compound, functional, work of separation [J/m²], shortest distance across [Å], contact potential [eV]
I4/mmm MoSi2(101) on P63/mcm Y5Ge3(10-10), r²SCAN+rVV10, 3.23, 2.68, 2.09
Pt2B (0001) [P63/mmc] on NdHg (110) [Pm-3m], r²SCAN+rVV10, 3.29, 2.73, 1.92